Calculated properties

| Formula | System | Theory | Remark | Result |
|---|---|---|---|---|
| a C vacancy near the interface of SiO2 on the polar faces of 4H-SiC (model 3) | 1.2 Å into the 4H-SiC from interface 1, the Si face, (0001), of 4H-SiC against SiO2, at a site bonded to 4 Si | DFT-HSE06 | one site in one model; the defect moves or rebonds away from this site; this method missed its lab check | U_eff (q = +1) -0.31 eV; U_eff (q = 0) 1.59 eV |
| interstitial Ga near the interface of a-SiO₂ on a-InGaZnO₄ (interface model 2) | 0.5 Å into the amorphous InGaZnO4 from interface 2, bonded to 5 O at charge +3, bonded to 1 In + 3 O at charge +1 | HISS | one site in one model; includes a wider rearrangement of the stack; the defect moves or rebonds away from this site; not converged with the cell's size; its depth differs with its charge; the same calculation in HSE06 missed its lab check | U_eff (q = +2) -2.25 eV |